Calculations on a Zn atom (bonded to 4 O at 1.94 to 2.02 Å) in InGaZnO$_4$ in a low-density amorphous state at 5.53 g/cm³ (defect-free quenched configuration #4) with r2SCAN with semicore states (remark: such values missed their lab check; a learned potential made the glass) yield a ⁶⁷Zn quadrupole coupling C_Q (eQV_zz/h) of 19.8 MHz.